According to transition-state theory on RPBE//r2SCAN+rVV10, the etch step (*O)2Si(OH)2 + H2O(g) + H2O(g) → (*O)Si(OH)3 + *OH + H2O(g) (H2O breaking the Si-O back bond, with a second H2O as the proton's relay; once the site has reacted with 1 H2O) on α-quartz SiO2(10-10) with a vicinal silanol density of 7.6 nm⁻² (lateral cell size: 1.31 nm²) (remark: r2SCAN+rVV10 missed its lab check on barriers; a higher saddle may lie on the way) has a log10 k (k in s⁻¹, reaction from the adsorbed state, 25 °C) of -19.6, a log10 k (k in s⁻¹, reaction from the adsorbed state, 250 °C) of -6.5 and a log10 k (k in s⁻¹, reaction from the adsorbed state, 600 °C) of 0.3.